When monoclinic K2SnCl6 (+2.4% biaxial strain in (010), no Poisson relaxation) is calculated with HSE06@PBE, the calculated VBM–CBM gap is 4.3 eV.
We ran rVV10 on InSbSe3 (space group R3m) (under biaxial strain of +0.75% in the (0001) plane) (remark: without LO-TO splitting) and found that its highest phonon wavenumber at q = 0 (without LO–TO splitting) is 188 1/cm.
We ran DFT-HSE06 on SrGa2PbO6 (space group R-3) (at 3 GPa) and found that its calculated minimum direct band gap is 3.917 eV.
We ran DFT-PBE on MgSnO3 (space group Pm-3m) and found that its cell volume per atom is 13 Å³/atom.
We ran PBE+D3(BJ) on Sn4S7Se (space group P3m1) (+4.5% uniaxial strain along [0001]) and found that its cell volume per atom is 24 Å³/atom.
We ran DFT-PBE on Ti2V2Si3Hf (space group Pm) and found that its density of states N(E) averaged over approximately E_F ± 0.2 eV is 0.812 states/eV per atom.
When wurtzite InN (space group P63mc) (+3% biaxial strain in the (0001) plane) is calculated with DFT-HSE06 (remark: doubtful: the step to a band edge, which was taken from another method's bands, may not hold here), the calculated VBM–CBM gap is 0.3 eV. Experiment gives unstrained InN (P63mc) a band gap of 0.67 eV (direct).
We ran PBE+U on KCrGe3O8 (space group P-1) and found that its maximum site-projected spin moment is 2.930 μ_B.
We ran DFT (LDA) on ScAg2 (space group I4/mmm) and found that its density of states N(E) averaged over approximately E_F ± 0.2 eV is 0.373 states/eV per atom and its mean Fermi speed is 5.328 10⁵ m/s.
When InBAsP (space group Pmm2) is calculated with TPSS, the formation enthalpy is 0.2 eV per atom.
When In4Al4P4Sb3As (space group R3m) (under biaxial strain of +1% in the (0001) plane) is calculated with DFT-r2SCAN, the elastic strain energy is 2.286 meV/atom and the avg. in-plane stress (+ = tension) is 1.350 GPa.
When cubic antiperovskite Na3OI is calculated with GW (G0W0@PBE), the calculated VBM–CBM gap is 3.2 eV.
We ran MACE-MPA-0 (machine-learned potential) on B6AsSb5 (space group Cm) and found that its shear modulus (VRH average) is 54.66 GPa, its modulus of elasticity (Hill average) is 142.1 GPa, its Poisson's ratio ν_H in the Hill approximation is 0.300, its theoretical Vickers hardness (H_v, empirical model) is 8.254 GPa, its polycrystalline longitudinal sound velocity is 5.731 km/s and its transverse wave speed c_T in a polycrystalline solid is 3.065 km/s.
When RuTaO4 (space group Cmmm) is calculated with DFT-PBE, the formation enthalpy is -1.9 eV per atom.
We ran PET-OMAD-S+D3(BJ) (machine-learned potential) on W4S5Se3 (space group Pm) (ordered Pm structure with 54% unlike-atom pairs) and found that its cell volume per atom is 17 Å³/atom.
We ran MACE-MPA-0+D3(BJ) (machine-learned potential) on CaSrO4 (space group C2/m) and found that its shear modulus (VRH average) is 31.39 GPa, its modulus of elasticity (Hill average) is 84.45 GPa, its highest zone-center phonon frequency of the computed cell is 828.3 1/cm, its Poisson's ratio ν_H in the Hill approximation is 0.345, its polycrystalline longitudinal sound velocity is 5.897 km/s and its transverse wave speed c_T in a polycrystalline solid is 2.868 km/s.